Crystal; Symmetry; Case; Functional; Remark; Total (electronic + ionic) dielectric constant
AlAuSe2; R-3m; -; r2SCAN; -; 10.5
Th2NAsO; P3m1; biaxially strained by +1.5% in the (0001) plane; PBEsol; doubtful; 26.6
Al2AgLiSe4; I-42m; sheared by +5.4% between the [110] and [001] axes; r2SCAN; -; 7.7
Y2ScInN4; Cmmm; -1.2% biaxial strain in the (001) plane; PBEsol; doubtful; 83.2
Cs2SeF4Cl2; I4/m; -; PBEsol; -; 6.5
HfRb2Cl4Br2; I4/mmm; -; PBEsol; -; 10.0
Rb2SrOsO6; Fm-3m; -; r2SCAN+D3(BJ); -; 13.3
RbGaPH; P63mc; on the lattice of RbAlPH; PBEsol; -; 9.9